DFT results

| Compound | Space group | System | Functional | Electron band mass [mₑ] |
|---|---|---|---|---|
| ordered Zn0.25Cd0.75Se | I-42m, tetragonal | two-dimensional crystal, N = 2 layers | DFT (LDA) | 0.22 |